cubic Ni-Hf-Ga compound Ni2HfGa (Fm-3m)
functional: r²SCAN
ΔHf: -0.55 eV atom⁻¹

orthorhombic titanium tantalum boride (TiTaB4) (Cmcm)
functional: r²SCAN
ΔHf: -0.94 eV atom⁻¹